AlGa2Sb3 in P3m1 was studied in PBEsol, where its compression modulus equals 53 GPa.
Within PBEsol, Sn8CoLu4 in Pmm2 (+1% biaxial strain in the (001) plane) is found to have a calculated band gap Eg of 0.00 eV.